First-principles data

Task: estimate the RPBE at r²SCAN's lattice result for Mg on Si's site next to P on Si's site in beta-Si3N4 [P63/m] (charge 0, C1 symmetry).
Answer: length of the shortest P–N bond at the defect center 1.573 Å